| Formula | Symmetry | System | Functional | Remark | Result |
|---|---|---|---|---|---|
| clean RuAl(110) | - | In atom (in ClIn; bonded to Cl, and to 2 Ru of the surface) of reacted InCl3 (split into ClIn (on Ru) and 2 × Cl (on Al and Ru)), θ = 1.00 nm⁻² | r2SCAN ΔSCF on r2SCAN+rVV10 geometries | its lab check passed, but had no case like this; its calibration, in a metal, may not carry over; other products may be lower | core-level In 3d5/2 binding energy (from the Fermi level, calibrated to one measured line) 443.80 eV |
| α-quartz SiO₂ | - | B_Si-B_Si associate, charge -1, spin 1/2, about C1 symmetry, nucleus: O with 1 B at 1.43 Å and 1 Si at 1.59 Å, 2.39 Å from the atom with the most spin | HSE06 | - | net p spin on the atom (in its PAW sphere) 0.050 electrons |
| wurtzite ZnO | P63mc | S on O's site next to Sn on Zn's site, charge +2, atom: S with 3 Zn at 2.28 to 2.29 Å and 1 Sn at 2.41 Å, part of the defect | r2SCAN | - | Bader charge of S (ground state) -0.94 e |
| reaction IrCp(CO)2* → Ir(CO)2* + (Cp)* on Ir(111) | - | - | rev-vdW-DF2 | this method missed its lab check | activation barrier from the adsorbed reactant 0.41 eV; energy of the transition state relative to the gas-phase reactant -3.15 eV |